DFT results

Crystal	Space group	Case	Theory	Remark	Electron effective mass [electron masses]
CaS2O7	P-1	-	DFT (PBEsol)	-	0.69
BaCu2TiS4	I222	-	DFT (PBEsol)	-	0.66
GaN4Sc2Y	Cm	-	optB88-vdW	-	0.33
CsSbTe2	R3m	-	rMGGAC	-	0.21
Al5AsGaN5	P1	-2.4% equibiaxial strain in (001)	HSE06 hybrid DFT	-	0.28
Li12As2BiP	Imm2	-2.4% uniaxial strain along [010]	AK13	-	0.37
FSSc	Pmmn	-	rev-vdW-DF2	-	1.91
SrMg2P2	I4/mmm	-	HSE06 hybrid DFT	-	0.28
Li5OP	P4/mmm	-	HSE12	-	0.47
C5Cl3MnO5Sn	P2_1/c	-	HSEsol	-	1.65
C12H16CdN2S8	C2/m	-1.6% equibiaxial strain in (010)	HSE06+D3(BJ)	doubtful	1.45
CuBSSe	Cc	at 8 GPa	r2SCAN meta-GGA	-	0.41